Computed values

Crystal & Symmetry & Case & Theory & Remark & Result \\
\hline
C$_{10}$H$_3$Br$_2$Cl$_2$IN$_2$ & P1 & P = 1 GPa & r2SCAN+rVV10 & - & computed E$_g$^dir 3.215 eV \\
hexagonal La2O3 & P-3m1 & +2% uniaxial strain along [11-20], other dimensions held & LAK & doubtful & orientationally averaged effective hole mass (harmonic average) 2.155 m_0 \\
Zn$_7$PbS$_7$Se & P3m1 & - & PBEsol & - & orientationally averaged effective hole mass (harmonic average) 0.541 m_0; median of the optical transition energies 5.333 eV \\
C$_6$H$_{14}$N$_4$O$_4$Te$_2$ & P$\bar{1}$ & - & r2SCAN+SOC & - & computed E$_g$^dir 1.824 eV \\
ordered Nb$_3$Al$_{0.5}$Ga$_{0.5}$ & P$\bar{4}$m2 & - & SevenNet-0 (machine-learned potential) & - & cell volume per atom 17.6 Å^3/atom \\
PtMnO$_4$ & C2/m & - & PBEsol+DMFT & - & computed band-gap energy 1.62 eV \\
SnRh & P2$_1$3 & P = 3 GPa & BEEF-vdW & - & electronic DOS in a window of about ±0.2 eV centered on the Fermi energy 0.313 states/eV per atom \\
OsS2Br12 & C2/m & at 0.5 GPa & r2SCAN+rVV10 & - & lattice parameter a 13.73 Å; length of lattice vector b 11.11 Å; lattice parameter c 6.188 Å; ρ 4.499 g/cm³; average nearest-neighbor distance 2.346 Å; minimum first-shell distance around S 2.198 Å \\
Cu3Au-type Cu$_3$Pt & - & +1% isotropic strain within the (110) plane & EAM (force field) & - & strain energy 1.873 meV/atom; mean in-plane normal stress in the tension-positive convention 2.491 GPa \\
ScIrFeB2 & I-4m2 & - & MVS & - & electronic DOS in a window of about ±0.2 eV centered on the Fermi energy 0.450 states/eV per atom; spin polarization around the Fermi energy -11.20 %; largest atomic spin magnetic moment 2.625 μB \\
C$_3$ClN & P2$_1$/m & - & r2SCAN+D3(BJ) & - & orientationally averaged effective hole mass (harmonic average) 1.471 m_0 \\
Mo$_3$Nb$_2$ & R$\bar{3}$m & - & PBEsol & - & heat of formation -0.12 eV per atom \\